DFT results

Within GW (G0W0@PBEsol), InBN2 [P-4m2, #115] (3 GPa) is found to have a calculated minimum direct energy gap of 1.628 eV.